{"compound": "rutile TiO2", "space_group": "P42/mnm", "system": "Ga on Ti's site next to a vacancy of O, charge +2, spin 1/2, about C1 symmetry, nucleus: Ti with 6 O at 1.90 to 2.01 Å, 4.44 Å from the atom with the most spin", "method": "DD-PBE0 on HSE06 geometries", "⁴⁷Ti Fermi contact term a_iso [MHz]": -0.75, "A_dip(⁴⁷Ti) (A∥ = A_iso + 2A_dip) [MHz]": -0.17, "⁴⁷Ti quadrupolar coupling constant [MHz]": -14.9, "net spin within the atom's Voronoi cell [electrons]": 0.001}
{"compound": "zircon-type HfSiO4", "system": "titanium-silicon pair (Ti_Hf–Si_Hf), charge +1, spin 1/2, about C1 symmetry, nucleus: Ti with 7 O at 1.88 to 2.17 Å, part of the defect, 5.41 Å from the atom with the most spin", "method": "PBEsol on HSE06 geometries", "remark": "transition-metal guests' couplings missed their lab check", "⁴⁷Ti Fermi contact term a_iso [MHz]": -0.02, "A_dip(⁴⁷Ti) (A∥ = A_iso + 2A_dip) [MHz]": -0.02}
{"compound": "MgO", "space_group": "No. 225", "system": "vacancy-titanium pair (V_Mg–Ti_Mg), charge -2, spin 1, about C2v symmetry, nucleus: Ti with 6 O at 2.09 to 2.21 Å, part of the defect and with the most spin", "method": "PBEsol on HSE06 geometries", "remark": "transition-metal guests' couplings missed their lab check; much of the isotropic part may be the PAW potential's error; the orbital term is left out, and may be large", "⁴⁷Ti Fermi contact term a_iso [MHz]": 29.1}
{"compound": "monoclinic HfO2", "space_group": "P21/c", "system": "Ti on Hf's site next to interstitial F, charge -2, spin 1/2, about C1 symmetry, nucleus: Ti with 7 O at 1.97 to 2.39 Å, part of the defect and with the most spin", "method": "DD-PBE0 on HSE06 geometries", "remark": "transition-metal guests' couplings missed their lab check; much of the isotropic part may be the PAW potential's error; the orbital term is left out, and may be large", "⁴⁷Ti Fermi contact term a_iso [MHz]": 40.4}